Calculated properties

r²SCAN+rVV10 run on SiO2(0001) (α-quartz) with a surface hydroxyl density of 9.7 nm⁻² in the form of geminal silanols, etch step (*O)2Si(OH)2 + HCl(g) → (*O)SiCl(OH)2 + *OH (HCl breaking the Si-O back bond), 1.44 nm² cell finished: r(Si-Cl) at the TS, bond formed = 2.22 Å, r(O-H) at the TS, bond formed = 0.98 Å, r(Cl-H) at the TS, bond broken = 2.63 Å, r(Si-O) at the TS, bond broken = 2.03 Å, lower bound on the magnitude of the transition-state imaginary frequency = 51 cm^-1
r²SCAN+rVV10 run on Si(111) surface with each topmost Si atom bonded to one H atom, etch step (*Si)SiH2Cl + HCl(g) → *SiH + SiH2Cl2(g) (HCl breaking the last Si-Si back bond), 1.15 nm² cell finished: Si-Cl distance at the transition state (a bond that the reaction forms) = 2.66 Å, Si-H distance at the transition state (a bond that the reaction forms) = 1.76 Å, scissile Cl–H bond length in the transition structure = 1.78 Å, TS bond distance of the Si–Si bond cleaved in the reaction = 2.59 Å, TS imaginary frequency (lower bound) = 661 cm^-1